formula & symmetry & theory & result \\
\hline
Sc$_2$CoAl$_4$Ge$_2$ & No. 139 & DFT (r2SCAN) & field gradient Vzz (Sc) -0.43 ×10²¹ V/m²; field gradient's asymmetry (Sc) 0.00; quadrupole coupling size (Sc) 2.26 MHz; highest NQR line (Sc) 0.484 MHz; field gradient Vzz (Co) 3.22 ×10²¹ V/m²; field gradient's asymmetry (Co) 0.00 \\
LaRhAl$_2$ & No. 63 & DFT (r2SCAN) & interband ε2 (0.5 eV) 58; interband ε2 (0.75 eV) 36; interband ε2 (1 eV) 30; interband ε2 (1.25 eV) 25; interband ε2 (1.5 eV) 24; interband ε2 (2 eV) 17 \\
Tl$_4$Mg$_3$MnF$_{12}$ & No. 229 & hybrid DFT (HSE06) & computed band gap with spin-orbit coupling 4.75 eV \\
BaNiNpO$_6$ & No. 5 & r2SCAN+U & magnetic moment 0.0 μB per atom \\